r2SCAN+SOC gives antimony incorporated on the tin sublattice in YRh₃Sn₂ (space group #183) (1 in 12) a N(E) within ~0.4 eV of EF of 0.301 states/eV per atom.
r2SCAN gives a neutral oxygen interstitial in SmC₃O₆H₃ (space group #160) (26-atom cell) a N(E) within ~0.4 eV of EF of 0.059 states/eV per atom, a spin polarisation in the vicinity of the Fermi level of 80.58 %, a cell spin magnetic moment of 10 Bohr magnetons and a highest spin moment of any atom of 4.847 Bohr magnetons.